DFT results

We ran rev-vdW-DF2 on PbSn3O4 (Cm) and found that its lattice constant a is 5.116 Å, its b lattice parameter is 4.715 Å, its length of lattice vector c is 12.06 Å, its D_calc is 7.167 g cm⁻³, its average nearest-neighbour interatomic distance is 2.169 Å and its angle β between the conventional lattice vectors a and c is 91.27 °. We ran PBE on TaWMoN3 (R3) and found that its lattice constant a is 5.030 Å, its length of lattice vector c is 8.612 Å, its D_calc is 13.28 g cm⁻³, its average nearest-neighbour interatomic distance is 2.198 Å, its shortest center-to-vertex distance in the N coordination polyhedron is 2.195 Å and its distance from N to its farthest first-shell neighbor is 2.216 Å. When NaAgClBr (R3m) (-1.5% biaxial strain in the (0001) plane) is calculated with PBEsol, the lattice constant a is 3.996 Å, the length of lattice vector c is 19.49 Å, the D_calc is 4.550 g cm⁻³, the average nearest-neighbour interatomic distance is 2.779 Å, the shortest center-to-vertex distance in the Na coordination polyhedron is 2.779 Å and the distance from Na to its farthest first-shell neighbor is 2.947 Å. When HfGe (Fm-3m) is calculated with PBEsol, the lattice constant a is 5.380 Å, the D_calc is 10.71 g cm⁻³ and the average nearest-neighbour interatomic distance is 2.690 Å. When W2Mo (P-3m1) is calculated with PBEsol, the lattice constant a is 4.451 Å, the length of lattice vector c is 2.724 Å, the D_calc is 16.47 g cm⁻³, the average nearest-neighbour interatomic distance is 2.724 Å, the shortest center-to-vertex distance in the Mo coordination polyhedron is 2.724 Å and the distance from Mo to its farthest first-shell neighbor is 2.724 Å. We ran PBE+D3(BJ) on Ga2S2Se (P-3m1) (at 0.5 GPa) and found that its lattice constant a is 3.679 Å, its length of lattice vector c is 9.539 Å, its D_calc is 4.197 g cm⁻³, its distance from Ga to its farthest first-shell neighbor is 2.359 Å and its relative volume variation is -1.369 %. We ran r2SCAN on SrPb3 (Pm-3m) (+3% biaxial strain in the (111) plane) and found that its lattice constant a is 5.077 Å, its D_calc is 9.014 g cm⁻³, its average nearest-neighbour interatomic distance is 3.530 Å, its shortest center-to-vertex distance in the Pb coordination polyhedron is 3.530 Å, its distance from Pb to its farthest first-shell neighbor is 3.649 Å and its out-of-plane strain normal to (111) is -2.053 %. When Sc2In2AlGaN6 (Pm) (+0.5% biaxial strain in the (010) plane) is calculated with PBE, the lattice constant a is 5.565 Å, the b lattice parameter is 3.170 Å, the length of lattice vector c is 7.713 Å, the D_calc is 6.106 g cm⁻³, the average nearest-neighbour interatomic distance is 2.186 Å and the shortest center-to-vertex distance in the Sc coordination polyhedron is 2.189 Å.